Simulation summary

## SnCoH6 (R-3, no. 148)
DFT-r2SCAN results
DOS within ~0.2 eV of E_F: 0.144 states/eV per atom
G_H: 33.90 GPa
Hill Young's modulus E_H: 79.89 GPa
second-order elastic constant C11: 82.65 GPa
second-order elastic constant C12: 5.09 GPa
second-order elastic constant C13: 20.47 GPa

## Cu7Fe (I4/mmm, no. 139), at the lattice parameters of FePd7
DFT-r2SCAN results
DOS within ~0.2 eV of E_F: 0.378 states/eV per atom
near-E_F spin polarization: -22.46 %
highest spin moment of any atom: 3.484 μ_B

## Mn3NbTi2 (P4/mmm, no. 123), -0.75% [001] uniaxial strain
DFT-r2SCAN results
remark: doubtful: the k-mesh, or the interpolation on it, may be too coarse
DOS within ~0.2 eV of E_F: 0.909 states/eV per atom

## NbHfO4 (I-4m2, no. 119)
DFT (LDA) results
DOS within ~0.2 eV of E_F: 0.829 states/eV per atom

## FeCo4Ga3 (R-3m), -3% biaxial strain in the (0001) plane, other dimensions held
DFT-PBEsol results
DOS within ~0.2 eV of E_F: 0.421 states/eV per atom
near-E_F spin polarization: 50.76 %
highest spin moment of any atom: 2.648 μ_B
ΔE vs. the undeformed cell: 35.85 meV atom⁻¹
average in-plane normal stress (+ tensile, − compressive): -17.94 GPa

## Mo2PtSe4Te2 (P3m1, no. 156)
rev-vdW-DF2 results
DOS within ~0.2 eV of E_F: 0.362 states/eV per atom

## PtPd2Al (P4/mmm), on the lattice of PtPd2In
rMS-RPBEl results
DOS within ~0.2 eV of E_F: 0.832 states/eV per atom
average Fermi velocity: 3.421 10⁵ m/s

## Al5Rh2Ti (Cm, no. 8)
r2SCAN+rVV10 results
DOS within ~0.2 eV of E_F: 0.482 states/eV per atom

## MnFeSe2 (P-4m2)
HSE06+D3(BJ) results
DOS within ~0.2 eV of E_F: 0.271 states/eV per atom
near-E_F spin polarization: 60.27 %
highest spin moment of any atom: 3.938 μ_B

## AgPd2Sb (P4/mmm, no. 123)
PBEsol+SOC results
DOS within ~0.2 eV of E_F: 0.458 states/eV per atom
average Fermi velocity: 6.250 10⁵ m/s

## NbHf2Ge2 (P4/mbm, no. 127), at the lattice parameters of Ti2NbGe2
DFT-HSE06 results
DOS within ~0.2 eV of E_F: 0.310 states/eV per atom

## PbCoRuO6 (P312, no. 149), -2.25% [0001] uniaxial strain
r2SCAN-L results
DOS within ~0.2 eV of E_F: 0.347 states/eV per atom
near-E_F spin polarization: 68.57 %
highest spin moment of any atom: 0.949 μ_B

## VS2 (P-3m1), on the lattice of SeS2
LDA+SOC results
DOS within ~0.2 eV of E_F: 0.843 states/eV per atom
highest spin moment of any atom: 1.088 μ_B
largest magnitude of the atomic orbital moment μ_L: 0.014 μ_B

## BiCu2CeO2Se2 (P4mm, no. 99)
DFT-PBEsol results
DOS within ~0.2 eV of E_F: 1.174 states/eV per atom
near-E_F spin polarization: 93.52 %
highest spin moment of any atom: 0.741 μ_B

## AuMo2 (I4/mmm, no. 139), at 15 GPa
LAK results
DOS within ~0.2 eV of E_F: 0.614 states/eV per atom
average Fermi velocity: 6.082 10⁵ m/s

## TiVAl (I4mm), on the lattice of CoVAl
TM results
DOS within ~0.2 eV of E_F: 1.207 states/eV per atom
average Fermi velocity: 2.043 10⁵ m/s
near-E_F spin polarization: 32.01 %
highest spin moment of any atom: 0.400 μ_B

## PtCoRuNb (Pmmm, no. 47), (001) plane strained biaxially by +3%, remaining dimensions unchanged
SCAN results
DOS within ~0.2 eV of E_F: 0.635 states/eV per atom
average Fermi velocity: 3.798 10⁵ m/s

## EuGe2-type BaSi2
DFT-HSE06 results
DOS within ~0.2 eV of E_F: 0.208 states/eV per atom
average Fermi velocity: 6.744 10⁵ m/s

## Cr2V3 (R-3m, no. 166)
BEEF-vdW results
DOS within ~0.2 eV of E_F: 1.015 states/eV per atom

## Cd3SbBr3 (Pm-3m), -2.4% biaxial strain in the (111) plane
DFT-r2SCAN results
DOS within ~0.2 eV of E_F: 0.119 states/eV per atom
ΔE vs. the undeformed cell: 7.395 meV atom⁻¹
average in-plane normal stress (+ tensile, − compressive): -1.643 GPa

## RuMn (Pm-3m, no. 221), at the lattice parameters of MnFe
DFT-PBEsol results
DOS within ~0.2 eV of E_F: 0.988 states/eV per atom
average Fermi velocity: 4.182 10⁵ m/s
near-E_F spin polarization: 31.78 %
highest spin moment of any atom: 2.391 μ_B

## CoMnB2 (Pmc21, no. 26), at 8 GPa
DFT (LDA) results
DOS within ~0.2 eV of E_F: 0.890 states/eV per atom
near-E_F spin polarization: 10.71 %
highest spin moment of any atom: 0.326 μ_B

## AgAu5Sb (P4/mmm, no. 123), (100) plane strained biaxially by -4.5%, remaining dimensions unchanged
rSCAN results
DOS within ~0.2 eV of E_F: 0.365 states/eV per atom

## SnPd3 (Fm-3m, no. 225), at the lattice parameters of Li3Sn
DFT-r2SCAN results
DOS within ~0.2 eV of E_F: 0.439 states/eV per atom
average Fermi velocity: 8.159 10⁵ m/s
second-order elastic constant C11: 96.62 GPa
second-order elastic constant C12: 111.4 GPa
second-order elastic constant C44: 48.47 GPa

## CoScF6 (R-3, no. 148)
PBEsol+SOC results
remark: doubtful: the average over energy may be far from the value at the Fermi level itself, and can even change the other way
DOS within ~0.2 eV of E_F: 0.834 states/eV per atom

## Ru5Pt4 (I4/mmm)
LDA (VWN) results
DOS within ~0.2 eV of E_F: 0.899 states/eV per atom

## Ti3Au2In (P4/mmm), at 16 GPa
DFT-HSE06 results
DOS within ~0.2 eV of E_F: 0.441 states/eV per atom
near-E_F spin polarization: 14.02 %

## In4NSb3 (Pmm2)
TPSS results
DOS within ~0.2 eV of E_F: 0.128 states/eV per atom

## Pd4YCaSi2P2 (P4mm, no. 99), +1% [110] uniaxial strain
DFT-r2SCAN results
DOS within ~0.2 eV of E_F: 0.383 states/eV per atom
ΔE vs. the undeformed cell: 0.504 meV atom⁻¹
uniaxial stress (+ tensile, − compressive): 0.949 GPa

## In2La3Ge4 (C2/m, no. 12)
EV93 results
DOS within ~0.2 eV of E_F: 0.465 states/eV per atom

## TaV2 (Cmmm), +1.6% uniaxial strain along [100]
DFT-r2SCAN results
DOS within ~0.2 eV of E_F: 1.542 states/eV per atom
ΔE vs. the undeformed cell: 1.553 meV atom⁻¹
uniaxial stress (+ tensile, − compressive): 1.863 GPa

## CuSiP2 (I-42d), -1.2% uniaxial strain along [100]
DFT-PBEsol results
DOS within ~0.2 eV of E_F: 0.525 states/eV per atom
ΔE vs. the undeformed cell: -0.123 meV atom⁻¹
uniaxial stress (+ tensile, − compressive): 0.129 GPa